[r²SCAN] In3TaO7 (P-1): effective electron mass at 15° to the a direction = 0.27 m_0, electron effective mass at 19° from the normal to the ac plane = 0.30 m_0, effective electron mass at 10° to the ab-plane normal = 0.36 m_0
[r2SCAN+rVV10] Sc3Bi2 (P4/m): total spin magnetization with SOC = 1.61 μB per formula unit
[r²SCAN] Sr2MgAu4In3 (P-4m2): Mg quadrupolar coupling constant CQ (absolute value) = 3.79 MHz, highest nuclear quadrupole resonance frequency of magnesium = 1.14 MHz
[r²SCAN] CrMnIrSi (F-43m): mean atomic volume = 12.8 Å^3/atom